## CdHg2C3N6 (C2/m)
SCAN+rVV10 results
V/N: 13.7 Å3/atom

## Hg3STe2 (I-4m2), (100) surface, thickness t = 8.9 Å
DFT (PBEsol) results
electron affinity (EA): 4.62 eV

## HfZr2Pt2NiAl3 (Amm2)
PBEsol+DMFT results
largest paramagnetic-state d-shell local moment at long times: 0.007 Bohr magnetons
maximum instantaneous local moment of a d shell: 0.991 Bohr magnetons
mass enhancement m*/m: 1.023

## SrMgPdGe2 (I-4m2), substitutional indium impurity at the palladium site (In_Pd), 1 out of 5
MACE-MPA-0 (machine-learned potential) results
ΔE_sub: 0.81 eV

## YTaN2 (R-3m), (10-10) surface, 5.6 Å film
BLYP results
remark: doubtful: it includes the strain energy of another functional's geometry
surface energy per unit area: 1.72 J/m^2

## Li2MgTiO4 (I-4m2), neutral titanium-on-magnesium antisite (Ti_Mg), pure-element reservoirs, 40-atom supercell
hybrid DFT (HSE06) results
remark: doubtful: it includes the strain energy of another functional's geometry
ΔEf: -0.01 eV

## Zr4GaC2P (P-6m2), substitutional hafnium impurity at the zirconium site (Hf_Zr) (site 2 of 2), 6.25% Hf doping
SCAN results
DOS within ~0.4 eV of EF: 0.360 states/eV per atom

## InGa3N2As2 (Cmm2), substitutional tin impurity at the indium site (Sn_In), 1 out of 4
DFT (r2SCAN) results
DOS within ~0.4 eV of EF: 0.088 states/eV per atom

## Fe3Co2PtNi6 (Pm)
EAM (force field) results
remark: doubtful: it relaxed to a cell whose proportions differ from the given one's by over 8%
G_VRH: 60.52 GPa
polycrystalline Young's modulus (Hill): 162.4 GPa
highest Γ-point phonon frequency of the simulation cell: 307.5 1/cm
formation energy referenced to the Pm phases of FePtNi2 and FeCoNi2: 1.813 meV atom⁻¹
VRH Poisson's ratio: 0.342
isotropic aggregate VP: 4.955 km s⁻¹

## FeCu2Al4 (R-3m), (0001) surface, thickness t = 19.7 Å
WC results
net magnetization: 0.08 μB per atom

## Sc2Co3Ga (P63/mmc), (10-10) surface, 4.3 Å film
DFT (r2SCAN) results
surface energy per unit area: 1.78 J/m^2

## Fe4CoNi15 (P4/mmm)
EAM (force field) results
bulk modulus B: 164 GPa

## zinc-blende InSb (F-43m), Ru substituting for In, 1 in 16
DFT (r2SCAN) results
remark: doubtful
ΔE_sub: 2.13 eV

## Fe2ZrSi2 (I4/mmm), (100) surface, 5.7 Å film
DFT (PBEsol) results
net magnetization: 0.28 μB per atom

## β-Ga2Se3 (Cc), substitutional carbon impurity at the gallium site (C_Ga) (site 2 of 2), 1 out of 12
hybrid DFT (HSE06) results
a: 6.837 Å
length of lattice vector b: 11.76 Å
c: 6.620 Å
volume change per atom: -0.502 %

## Hf2Zr3CrN6 (P-3m1)
PBEsol+DMFT results
largest paramagnetic-state d-shell local moment at long times: 1.905 Bohr magnetons
maximum instantaneous local moment of a d shell: 2.425 Bohr magnetons